Computed values

r2SCAN meta-GGA predicts that Cr3P in I-4 has a d ln M/d ln V of 1.70 and a bulk modulus (K) of 108 GPa.

r2SCAN meta-GGA gives Zr2MnZn16 in R3m a d ln M/d ln V of 0.69 and a bulk modulus (K) of 109 GPa.